Simulation summary

Crystal & Symmetry & System & Theory & Remark & Result \\
\hline
an isolated pair of neutral F and As atoms & - & lowest electronic state found, relative to the separate atoms & scalar-relativistic LDA & not checked against measurements & interaction energy (0.45 Å apart) 811.5 eV; interaction energy (0.5 Å apart) 594.6 eV; interaction energy (0.6 Å apart) 339.1 eV; interaction energy (0.7 Å apart) 203.7 eV; interaction energy (0.8 Å apart) 119.1 eV; interaction energy (0.9 Å apart) 66.80 eV \\
dissociation of adsorbed SiH$_{2}$CH$_{3}$ into adsorbed SiHCH$_{3}$ and an adsorbed H atom on Si-terminated PtSi(011) (axes b < a < c) & - & - & rev-vdW-DF2 & not checked against measurements & reaction energy (each species adsorbed separately) -0.24 eV \\
RhAl & Pm$\bar{3}$m, No. 221 & freestanding 1.47 nm (110) film, 7 monolayers & DFT (r2SCAN) & this method missed its lab check on elements' work functions & work function 4.94 eV \\
gas-phase reaction LaCl2(NEt2) → LaCl2 + NEt2 & - & - & a collision-limit estimate on PBE0-D3(BJ) & not checked against measurements & log10 of an upper bound on the high-pressure rate constant in s⁻¹ (200 °C) -20.4; log10 of an upper bound on the high-pressure rate constant in s⁻¹ (300 °C) -13.5; log10 of an upper bound on the high-pressure rate constant in s⁻¹ (400 °C) -8.7 \\